Computed values

With LDA, we obtain for V2NbMoC3 (R3m) a density of states within about 0.2 eV of the Fermi energy of 0.578 states/eV per atom. With MS1, we obtain for AgCuAl2 (Cmme) a density of states within about 0.2 eV of the Fermi energy of 0.286 states/eV per atom.